Computed values

compound	space group	case	functional	result
orthorhombic AuMgSr	#62	-	r2SCAN meta-GGA	calculated band-gap energy 0.0 eV
ZnIn4P4S	R3m	(11-20) surface	r2SCAN meta-GGA	ionization potential (IP) 5.4 eV
orthorhombic Zr8Mg	#63	-	r2SCAN meta-GGA	heat of formation 0.0 eV per atom
rhombohedral Pt2Ca3(10-11) surface	#148	-	r2SCAN meta-GGA	meta-GGA (r2SCAN) adsorption energy for *O -1.90 eV; r2SCAN-calculated adsorption energy E_ads for CO -1.20 eV; r2SCAN adsorption energy of O relative to that of CO -0.694 eV
scheelite SrWO4	I41/a	(001) surface	the study of adsorption in HSE06+D4 (starting from r2SCAN's structures)	HSE06-D4 adsorption energy of CO -0.35 eV; HSE06-D4 adsorption energy of H2O -0.83 eV; ΔE_ad(CO) − ΔE_ad(H2O) from D4-corrected HSE06 0.47 eV
NiAs-type platinum monobismuthide	-	-	DFT (PBEsol)	G-modulus 33 GPa; E-modulus 91 GPa
trigonal Os2NiO6	#150	-	r2SCAN meta-GGA	heat of formation -1.2 eV per atom
rhombohedral GeSb2Se4	#166	-	G0W0 with spin-orbit coupling	calculated band-gap energy 0.4 eV
Ti3Pb	P63/mmc	-	r2SCAN meta-GGA	net spin moment 0.0 μB per atom
cubic GaSi28C3	#217	-	B3LYP	calculated band-gap energy 0.0 eV
ThMoSn2	Pnma	(010) surface	r2SCAN+rVV10	work function 3.9 eV
orthorhombic IrFe2	#63	-	r2SCAN meta-GGA	average energy of a set of vacancies 1.84 eV
Zn5Se4S	I-4	(120) surface	r2SCAN meta-GGA	surface energy γ 0.4 J/m²
orthorhombic Mo2O11P2	#62	-	r2SCAN+U	calculated density 3.36 g cm⁻³; E_hull (compound itself excluded from the hull) 19 meV per atom
D023 hafnium trialuminide	-	-	r2SCAN meta-GGA	G-modulus 90 GPa; E-modulus 215 GPa
tetragonal IrZr3	#121	-	r2SCAN meta-GGA	G-modulus 28 GPa; E-modulus 78 GPa